HfSn3Te4 (hafnium tin telluride) (space group I4mm, no. 107) | r2SCAN+rVV10 | mean atomic volume: 30.5 Å3/atom
NbPtS4 (niobium platinum sulfide) (space group P2/m, no. 10) | GFN1-xTB (tight binding) | mean atomic volume: 16.3 Å3/atom
Ag2HgBr4 (silver mercury bromide) (space group Fmm2, no. 42) | GGA-PBEsol | mean atomic volume: 30.7 Å3/atom
NaRhS2 (space group P-3m1) | r²SCAN | mean atomic volume: 17.8 Å3/atom